Formula & Symmetry & System & Method & Average Mössbauer isomer shift (IS) referenced to CaSnO3 or SnO2 [mm/s] \\
\hline
lanthanum scandium tin oxide La2Sc4Sn3O2 & I4/mmm & 119Sn Mössbauer spectrum & r²SCAN & 1.81 \\
ordered Y4Sn2.5Ge0.5 & I-4 & 119Sn Mössbauer spectrum & r²SCAN & 1.83 \\
Ba-Rh-Sn compound Ba3Rh4Sn16 & I4/mmm & 119Sn Mössbauer spectrum & r²SCAN & 2.25 \\
Ni-Sn compound Ni7Sn3 & C2/m & 119Sn Mössbauer spectrum & r²SCAN & 1.41 \\
Rh-Au-Sn compound RhAuSn4 & Pbam & 119Sn Mössbauer spectrum & r²SCAN & 2.23 \\
Rb3KMg2Sn2 & Pm & 119Sn Mössbauer spectrum & r²SCAN & 2.07 \\
Ca-La-Sn compound CaLaSn2 & Amm2 & 119Sn Mössbauer spectrum & r²SCAN & 1.98 \\
EuAuSn & Imm2 & 119Sn Mössbauer spectrum & r²SCAN & 1.86 \\
AgInSn3 & C2/m & 119Sn Mössbauer spectrum & r²SCAN & 2.71 \\
ordered Hf0.5Zr1.5SnN & P3m1 & 119Sn Mössbauer spectrum & r²SCAN & 1.99 \\
Sr2Mg3AgSn4 & P-4m2 & 119Sn Mössbauer spectrum & r²SCAN & 2.05 \\
Sn3B4O9 & P2_1/c & 119Sn Mössbauer spectrum & r²SCAN & 3.19 \\
Sr2Ir3InSn4 & P-4m2 & 119Sn Mössbauer spectrum & r²SCAN & 1.67 \\
Ca2YFe3Sn2O12 & P1 & 119Sn Mössbauer spectrum & r²SCAN & 0.19 \\
Sr-Ir-Ga-Sn compound Sr2Ir4GaSn3 & P-4m2 & 119Sn Mössbauer spectrum & r²SCAN & 1.56 \\
Sr-Y-Sn compound Sr2Y3Sn4 & P2_1/c & 119Sn Mössbauer spectrum & r²SCAN & 1.86 \\
Rh-Sn compound RhSn3 & Cmce & 119Sn Mössbauer spectrum & r²SCAN & 2.19 \\
Ca-Rh-Pd-Sn compound Ca2RhPd3Sn4 & P-4m2 & 119Sn Mössbauer spectrum & r²SCAN & 1.77 \\
CeNi2Sn2 & P4/nmm & 119Sn Mössbauer spectrum & r²SCAN & 1.68 \\
ordered Rb1.5K0.5ZnSn & Pm & 119Sn Mössbauer spectrum & r²SCAN & 1.98 \\
In-Ga-Sn compound In2GaSn3 & C2/m & 119Sn Mössbauer spectrum & r²SCAN & 2.49 \\
calcium silver tin selenide CaAgSn2Se4 & P2/m & 119Sn Mössbauer spectrum & r2SCAN+rVV10 & 3.45 \\
La-Pd-Sn compound LaPdSn2 & Cmcm & 119Sn Mössbauer spectrum & r²SCAN & 1.82 \\
Ca-Rh-Sn compound Ca6Rh2Sn & Immm & 119Sn Mössbauer spectrum & r²SCAN & 1.89 \\